First-principles data

Formula	Symmetry	Case	Functional	Remark	Largest single-site spin moment (m_max) [Bohr magnetons]
CrTaF6	I4/mmm	-	DFT-HSE06	-	3.737
Na2NiPbO4	P2/m	-	DFT (LDA)	-	1.504
CrInTe4	P2/m	-	DFT-HSE06	-	3.373
Hf4Fe4Cu2Rh2AlIn3	Fmm2	+1% biaxial strain in the (001) plane	DFT-HSE06	doubtful	2.764